Computed values

formula & symmetry & system & functional & remark & result & lab value \\
\hline
α-Ti & #194 & - & DFT (PBE) & - & density of states N(E) averaged over approximately EF ± 0.2 eV 1.008 states/eV per atom; average electron speed at the Fermi level 2.684 10⁵ m/s & - \\
L21 Ni2MnGa & - & - & WC & - & density of states N(E) averaged over approximately EF ± 0.2 eV 0.677 states/eV per atom; average electron speed at the Fermi level 4.137 10⁵ m/s; spin polarization near the Fermi level -31.02 %; largest local spin magnetic moment μ_spin 3.197 μ_B & ordered moment 3.05 μB (for Mn, 220 K, powder neutron diffraction) \\
NbC & #225 & in the unit cell of HfC & DFT (PBE) & - & density of states N(E) averaged over approximately EF ± 0.2 eV 0.416 states/eV per atom; average electron speed at the Fermi level 7.390 10⁵ m/s & - \\
BiTaSe4 & - & 2D slab, uniaxial strain of +1% in the sheet plane, transverse to the shortest primitive vector & DFT (PBEsol) & - & density of states N(E) averaged over approximately EF ± 0.2 eV 0.281 states/eV per atom; E(ε) − E(0) 0.591 meV atom⁻¹; in-plane uniaxial stress (+ tensile, − compressive) 0.584 N/m & - \\
Co3Mn & #221 & -0.5% biaxial strain parallel to (001) & DFT (PBEsol) & doubtful & density of states N(E) averaged over approximately EF ± 0.2 eV 1.908 states/eV per atom; average electron speed at the Fermi level 2.186 10⁵ m/s; E(ε) − E(0) 0.809 meV atom⁻¹; avg. in-plane stress (+ = tension) -2.458 GPa & - \\
GdScTe2 & #166 & [1-100] axis strained uniaxially by +1.6% & DFT (r2SCAN) & doubtful & density of states N(E) averaged over approximately EF ± 0.2 eV 0.663 states/eV per atom; spin polarization near the Fermi level -14.90 % & - \\
Mg2MoN2Br & P-6m2 & - & DFT-LDA & doubtful & density of states N(E) averaged over approximately EF ± 0.2 eV 0.376 states/eV per atom & - \\
AuCu3-type LuGa3 & - & - & BLYP & - & density of states N(E) averaged over approximately EF ± 0.2 eV 0.373 states/eV per atom; average electron speed at the Fermi level 7.984 10⁵ m/s & - \\
Ni6BSi2 & #189 & [0001] axis strained uniaxially by -1.6% & DFT (PBE) & - & density of states N(E) averaged over approximately EF ± 0.2 eV 0.449 states/eV per atom & - \\
ZrVS3Se & #156 & - & DFT-LDA & doubtful & density of states N(E) averaged over approximately EF ± 0.2 eV 0.320 states/eV per atom; spin polarization near the Fermi level 59.42 % & - \\
Co4C2AsCl & #187 & at 8 gigapascals & revTPSS & - & density of states N(E) averaged over approximately EF ± 0.2 eV 0.393 states/eV per atom & - \\
Ni2AsBr & #187 & - & DFT (PBE) & - & density of states N(E) averaged over approximately EF ± 0.2 eV 0.800 states/eV per atom; average electron speed at the Fermi level 2.881 10⁵ m/s & - \\
HfTaC2 & #123 & - & revPBE & - & density of states N(E) averaged over approximately EF ± 0.2 eV 0.270 states/eV per atom; average electron speed at the Fermi level 8.030 10⁵ m/s & - \\
Li4CaMgSi2 & R3m & - & DFT (r2SCAN) & - & density of states N(E) averaged over approximately EF ± 0.2 eV 0.095 states/eV per atom & - \\
TaNb2CN2 & #187 & - & PW91 & - & density of states N(E) averaged over approximately EF ± 0.2 eV 0.395 states/eV per atom & - \\
CuGaO2 & #107 & at 12 gigapascals & PBE+D3(BJ) & doubtful: the average over energy may be far from the value at the Fermi level itself, and can even change the other way & density of states N(E) averaged over approximately EF ± 0.2 eV 0.256 states/eV per atom & - \\
CrTiHfN3 & #156 & - & DFT (PBEsol) & - & density of states N(E) averaged over approximately EF ± 0.2 eV 0.405 states/eV per atom; spin polarization near the Fermi level 7.11 %; largest local spin magnetic moment μ_spin 1.875 μ_B & - \\
face-centered cubic Pd & - & [111] axis strained uniaxially by +1% & DFT (PBE) & - & density of states N(E) averaged over approximately EF ± 0.2 eV 2.250 states/eV per atom; average electron speed at the Fermi level 2.738 10⁵ m/s; E(ε) − E(0) 0.736 meV atom⁻¹; uniaxial stress (tension positive) 1.613 GPa & - \\
TaWC2 & #123 & - & DFT (r2SCAN) & - & density of states N(E) averaged over approximately EF ± 0.2 eV 0.387 states/eV per atom; average electron speed at the Fermi level 8.600 10⁵ m/s & - \\
VCo2Pb & #225 & - & DFT (PBEsol) & - & density of states N(E) averaged over approximately EF ± 0.2 eV 1.111 states/eV per atom; average electron speed at the Fermi level 1.429 10⁵ m/s; spin polarization near the Fermi level 63.64 %; largest local spin magnetic moment μ_spin 0.984 μ_B & - \\
CuGeAs & #216 & - & LDA (VWN) & - & density of states N(E) averaged over approximately EF ± 0.2 eV 0.227 states/eV per atom; average electron speed at the Fermi level 5.277 10⁵ m/s & - \\
PbSn4 & #119 & - & DFT (r2SCAN) & doubtful & density of states N(E) averaged over approximately EF ± 0.2 eV 0.087 states/eV per atom & - \\
TaSnS4 & #187 & - & rev-vdW-DF2 & - & density of states N(E) averaged over approximately EF ± 0.2 eV 0.549 states/eV per atom & - \\
Mn3RhN & #221 & - & PW91 & doubtful & density of states N(E) averaged over approximately EF ± 0.2 eV 1.290 states/eV per atom & - \\